Simulation summary

Compound; Symmetry; Case; Theory; Remark; Result
polar o-HfO2 co-doped with cation-site Nb (12.5%) and anion-site N (6.25%); -; at zero stress, single quasirandom Hf28Nb4O60N4 supercell without domain walls, tensor axes: 1 long axis, 3 along P (P = 0 in fluorite); HSE06; not checked against measurements; "elastic stiffness coefficient c11 (Voigt notation) 369 GPa; elastic stiffness coefficient c22 (Voigt notation) 426 GPa; elastic stiffness coefficient c33 (Voigt notation) 423 GPa; elastic stiffness coefficient c23 (Voigt notation) 137 GPa; elastic stiffness coefficient c13 (Voigt notation) 102 GPa; elastic stiffness coefficient c12 (Voigt notation) 136 GPa"
aqueous-phase [Ba(C6H4O2)(H2O)7]; -; "capped square antiprismatic, singlet, ligand bound by 2 phenolic O; ligand, in any protonation state: catecholate"; B3LYP-D4/C-PCM with 12 explicit outer waters; -; "mean bond length from Ba to the ligand's phenolic O 2.855 Å; average Ba–OH₂ bond length 2.916 Å; count of donated hydrogen bonds to outer-sphere water 11; H-bond count with outer waters (solute as acceptor) 9"
amorphous Ta2O5 with 4.7 OH/nm²; -; reaction O-H* + MoO2Cl2 → O-MoOCl2(OH)*, surface cell area 1.27 nm²; optB88-vdW//r2SCAN+rVV10; "not checked against measurements; one patch of a glass that a learned potential made; other bonds change too; the slab has a lower form"; ΔE_rxn (separated reactants → adsorbed products, surface annealed) -1.76 eV
gaseous GaMe; -; name: methylgallium; binary-encounter-Bethe (BEB) theory on Hartree-Fock orbitals with an ωB97M-V threshold; not checked against measurements; "Maxwellian electron-impact ionization rate coefficient at Te = 2 eV 5.8e-16 m³/s; Maxwellian electron-impact ionization rate coefficient at Te = 3 eV 3.1e-15 m³/s; Maxwellian electron-impact ionization rate coefficient at Te = 5 eV 1.5e-14 m³/s; Maxwellian electron-impact ionization rate coefficient at Te = 10 eV 5.9e-14 m³/s"
iridium (Ir); Fm-3m; relaxed [100] tensile loading at a fixed hydrostatic pressure of 4 GPa, with the pressurized crystal as the stress and strain reference; RPBE; past the first instability in r2SCAN; "σ_true (tension, ε = 12.5%) 41.1 GPa; σ_true (tension, ε = 15%) 44.2 GPa; σ_true (tension, ε = 17.5%) 46.3 GPa; σ_true (tension, ε = 20%) 47.5 GPa; σ_true (tension, ε = 22.5%) 48.0 GPa; σ_true (tension, ε = 25%) 48.2 GPa"
pair of neutral Rb and Sr atoms in vacuum; -; lowest state found, E(AB) − E(A) − E(B); scalar-relativistic ωB97M-V; not checked against measurements; "interaction energy at a separation of 0.3 Å 8916.0 eV; interaction energy at a separation of 0.35 Å 5986.3 eV; interaction energy at a separation of 0.4 Å 4161.5 eV; interaction energy at a separation of 0.45 Å 3024.1 eV; interaction energy at a separation of 0.5 Å 2234.8 eV; interaction energy at a separation of 0.6 Å 1202.8 eV"
an O vacancy near the interface of amorphous Al2O3 on amorphous InGaZn4O7; -; 0.7 Å into the amorphous Al2O3 from interface 1, total charge +1, reaction: H in the O vacancy → the vacancy + H on a nearby anion; HSE06 + transition-state theory with a kT/h prefactor; "one path at one site in one model; not checked against measurements"; "decadic logarithm of the forward rate constant in 1/s, corrected for zero-point energy, at 125 °C -8.4; decadic logarithm of the forward rate constant in 1/s, corrected for zero-point energy, at 400 °C 0.6"
rutile SnO2; P42/mnm; S on O's site, in the growth that favours it most, with chemical potentials relative to the elements of -0.5 eV for S and -2.57 eV for O; r2SCAN with HSE06 band edges; "an unsure finite-size correction; not checked against measurements"; "energy of formation for net charge +6 with the electron chemical potential at the VBM -4.58 eV; energy of formation for net charge +5 with the electron chemical potential at the VBM -3.30 eV; energy of formation for net charge +4 with the electron chemical potential at the VBM -2.70 eV; energy of formation for net charge +3 with the electron chemical potential at the VBM -0.73 eV"